Al at the fcc Cu Σ13 (431)[1̄11] symmetric tilt boundary, most stable site, solute coverage of 1 atom per 0.98 nm²
functional: r²SCAN
minimum Al-Cu distance from the solute: 2.51 Å
Bader charge of solute Al: 1.50 e
atomic volume of the Al solute (Voronoi): 14.0 Å³